crystal; symmetry; method; electronic permittivity; lowest optical vibration at Γ [cm⁻¹]; highest vibration at Γ, with the longitudinal shift [cm⁻¹]
Ca3Bi2Te6; R-3m; r2SCANh; 9.81; 19; 228
ZrMo2O8; Pmn21; r2SCANh; 3.31; 34; 1041